Calculated properties

Crystal & Space group & Case & Functional & Result \\
\hline
W2Cu3O8 & P-1 & - & DFT (r2SCAN) & energy of formation -1.64 eV per atom \\
Be2TeSe & Cmmm & (331) surface & r2SCAN+rVV10 & surface energy 0.48 J/m² \\
HfMgLaSrO5F(1 1 -2) slab & P21 & - & DFT (r2SCAN) & surface energy 1.20 J/m² \\
NbTa11GaBi3O36 & P1 & - & r2SCANh & volume 12.3 Å³ per atom \\
tin(II) sulfide & Ama2 & - & r2SCAN+rVV10 & net moment 0.00 μB per atom \\
Bi2PbTe7 & P-3m1 & - & r2SCAN+rVV10 & shear modulus 16 GPa; Young's modulus 41 GPa \\
BeRu7Ti6 & R-3 & - & DFT (r2SCAN) & mean energy of a set of vacancies 3.04 eV \\
Sn6Co3NiTe6(11-20) slab & R-3 & - & DFT (r2SCAN) & surface energy 0.68 J/m² \\
Ta2W4PdAu & Pmma & (001) surface & DFT (r2SCAN) & work function 4.99 eV \\
RhScTe(11-23) slab & P63mc & - & DFT (r2SCAN) & surface energy 0.81 J/m² \\
ordered Sn0.125Ge0.5Si0.375 & P-43m & - & hybrid DFT (HSE06) & volume 23.0 Å³ per atom \\
BeMgSe2 & Pna21 & - & hybrid DFT (HSE06) & calculated band gap 4.17 eV \\